Calculated properties

- Cl6Na2Os (R-3, No. 148): r²SCAN+rVV10 distance to the convex hull 18 meV per atom, E_coh 3.41 eV/atom, density 3.53 g/cm^3, ΔEf with SOC -1.337 eV/atom; vs experimental value: Cl6Na2Os (phase not stated): formation enthalpy = -1237.6 kJ/mol
- Co2TaTe6 (C2/m, No. 12): r²SCAN+rVV10 N(EF) 0.22 per eV per atom
- AuIr2Sn4 (R-3m, No. 166): r2SCAN (remark: metallic, and in good metals electrons carry most of the heat) Pugh's ratio B/G 3.12, longitudinal sound velocity 3.83 km/s, S-wave velocity VS 1.82 km/s, average acoustic velocity 2.04 km/s, Debye temperature θD 220 K, κL,min 0.54 W/(m K)
- MgO5Pb2 (Cmcm, No. 63): r²SCAN shifted to the HSE06 gap calculated optical absorption onset relative to Eg 0.67 eV, lowest photon energy with direct absorption coefficient α_dir ≥ 10 μm⁻¹ 2.68 eV, coefficient of direct absorption for 589 nm light 0.79 per μm, ideal solar cell efficiency η (thickness L = 0.5 μm, direct absorption) 14.1 %
- Cl4HRbTl2 (Fmm2, No. 42): r²SCAN+rVV10 CBM effective mass 0.49 mₑ
- C18H16S2 (P-1, No. 2): r²SCAN+rVV10 energy spacing of the two uppermost valence bands 1.60 eV
- Li3Pu3S8Sn (R-3m, No. 166): HSE06 calculated smallest direct gap 0.79 eV
- C9H12ClCuN5O6 (P-1): r²SCAN+rVV10 Cu 3d orbital occupancy per atom 9.2, normalized first moment of the occupied Cu 3d projected density of states about the VBM -1.78 eV, C 2p orbital occupancy per atom 2.7, normalized first moment of the occupied C 2p projected density of states about the VBM -5.65 eV, O 2p orbital occupancy per atom 4.8, normalized first moment of the occupied O 2p projected density of states about the VBM -4.07 eV
- Cr2Cs2O7 (C2/c, No. 15): r2SCAN energy spacing of the two uppermost valence bands 0.00 eV
- Br8Ge3K2 (C2/m, No. 12): HSE06 calculated smallest direct gap 3.57 eV, calculated E_gap with SO coupling 3.37 eV
- AgH4MoNSe4 (P1, No. 1): HSE06 calculated Eg 1.4 eV
- CaGe6Mn4 (I-42m, No. 121): r2SCAN maximum spin moment within an atomic sphere 2.98 μB, relative energy of the lowest-lying non-altermagnetic spin structure (lowest altermagnet taken as zero) -70 meV per magnetic atom